DFT-r2SCAN run on Nb2O5 (space group P4_12_12) finished: magnetic moment per atom = 0.00 μ_B/atom
r2SCAN+rVV10 run on Pt2HfS4 (space group C2/m) finished: magnetic moment per atom = 0.00 μ_B/atom
DFT-PBEsol run on palmierite-type Ba3Nb2O8 (space group R-3m) finished: magnetic moment per atom = 0.00 μ_B/atom
r2SCAN+rVV10 run on Na2MgSnSe4 (space group P4/nbm) finished: magnetic moment per atom = 0.00 μ_B/atom
DFT-r2SCAN run on SrReO4 (space group Ama2) (remark: the magnetic order is undecided) finished: magnetic moment per atom = 0.04 μ_B/atom
r2SCAN+rVV10 run on Cs2Cd6S7 (space group P4_2nm) finished: magnetic moment per atom = 0.00 μ_B/atom
DFT-HSE06 run on CaNi2O4 (space group Fddd) (remark: the magnetic order is undecided) finished: magnetic moment per atom = 0.29 μ_B/atom
DFT-r2SCAN run on InAl2N3 (space group P42/mnm) finished: magnetic moment per atom = 0.00 μ_B/atom
revTPSS run on Ti2ZnN (space group P-3m1) (remark: the magnetic order is undecided) finished: magnetic moment per atom = 0.07 μ_B/atom
DFT-r2SCAN run on LiNiVO4 (space group Imma) finished: magnetic moment per atom = 0.00 μ_B/atom
DFT-r2SCAN run on orthorhombic perovskite ErAlO3 (remark: 4f moments left out) finished: magnetic moment per atom = 0.00 μ_B/atom
DFT-r2SCAN run on CdHf2Zr2N3 (space group P6_3/mmc) finished: magnetic moment per atom = 0.00 μ_B/atom
DFT-r2SCAN run on Zr26Ni27Sn26Sb (space group F-43m) finished: magnetic moment per atom = 0.00 μ_B/atom
DFT-r2SCAN run on CaNiGa3 (space group I4mm) finished: magnetic moment per atom = 0.00 μ_B/atom
r2SCAN+rVV10 run on Zn2In2Al3SbN8 (space group P1) finished: magnetic moment per atom = 0.00 μ_B/atom
r2SCAN+rVV10 run on S (space group P3_221) finished: magnetic moment per atom = 0.00 μ_B/atom